First-principles data

With PBE+D3(BJ), we obtain for LaRbCl4 (R-3m) (remark: doubtful) a hole mass (harmonic mean over directions) of 1.880 m_e. Calculations on Bi3SbTe6 (Pm) with rev-vdW-DF2 (remark: doubtful: the gap is so narrow that the bands may be inverted) yield a hole mass (harmonic mean over directions) of 0.069 m_e.